Calculated properties

The (100) face of CaRuCoSi2 (calcium ruthenium cobalt silicide) in I-4m2 (6.0 Å film) was studied in HSEsol, where its work function equals 4.36 eV.

The (110) face of Ti8ZnSb2 (titanium zinc antimonide) in C2/m (7.8 Å film) was studied in r²SCAN, where its work function equals 3.76 eV.